Calculated properties

With HSE06 on r2SCAN+rVV10 geometries, we obtain for vacancy-compensated layered hexagonal Al<sub>0.75</sub>Sc<sub>0.25</sub>N (buckling fixed at zero, 12.5 cation% Be, 4.17% of N sites vacant) (zero pressure, one Al<sub>30</sub>Sc<sub>12</sub>Be<sub>6</sub>N<sub>46</sub> SQS) (remark: not checked against measurements) an energy referenced to the wurtzite polymorph of 103.1 meV per formula unit.
Calculations on Al<sub>0.67</sub>Sc<sub>0.33</sub>N:Ca,O (layered hexagonal, planarity enforced, Ca = 2.08% of cations, O = 2.08% of anions) (zero pressure, one Al<sub>31</sub>Sc<sub>16</sub>CaN<sub>47</sub>O SQS) with r2SCAN (remark: not checked against measurements) yield an energy referenced to the wurtzite polymorph of 88.4 meV per formula unit.
With r2SCAN, we obtain for cubic (zinc blende) Al<sub>0.75</sub>Sc<sub>0.25</sub>N with compensating V<sub>cation</sub> and V_N at 4.17% and 4.17% of their respective sublattices (zero pressure, one Al<sub>34</sub>Sc<sub>12</sub>N<sub>46</sub> SQS) (remark: not checked against measurements) an energy referenced to the wurtzite polymorph of 114.5 meV per formula unit.
With r2SCAN+rVV10, we obtain for zinc blende GaN with Ca on 4.17% of the cation sites and Ta on 2.08% of the cation sites (stress-free, one quasi-random Ga45Ca2TaN48 cell) (remark: not checked against measurements) an energy referenced to the wurtzite polymorph of 30.9 meV per formula unit.
With LDA, we obtain for rock salt GaN with Sc on 41.7% of the cation sites (stress-free, one quasi-random Ga28Sc20N48 cell) (remark: the same calculation in r2SCAN+rVV10 missed its lab check) an energy referenced to the wurtzite polymorph of 181.7 meV per formula unit.
Calculations on magnesium and zirconium co-doped zinc blende GaN, 4.17 at.% Mg and 4.17 at.% Zr on the cation sublattice (zero pressure, one Ga<sub>44</sub>Mg<sub>2</sub>Zr<sub>2</sub>N<sub>48</sub> SQS) with r2SCAN+rVV10 (remark: not checked against measurements) yield an energy referenced to the wurtzite polymorph of 28.5 meV per formula unit.
Calculations on rs-AlN with 8.33 cation% Mg and 8.33 cation% Zr (zero pressure, one Al<sub>40</sub>Mg<sub>4</sub>Zr<sub>4</sub>N<sub>48</sub> SQS) with LDA (remark: the same calculation in r2SCAN+rVV10 missed its lab check) yield an energy referenced to the wurtzite polymorph of 122.6 meV per formula unit.
Calculations on cation-deficient rocksalt Al<sub>0.75</sub>Sc<sub>0.25</sub>N with 18.8% Zr and 6.25% compensating vacancies on the cation sublattice (zero pressure, one Al<sub>24</sub>Sc<sub>12</sub>Zr<sub>9</sub>N<sub>48</sub> SQS) with r2SCAN+rVV10 (remark: this method missed its lab check) yield an energy referenced to the wurtzite polymorph of 11.2 meV per formula unit.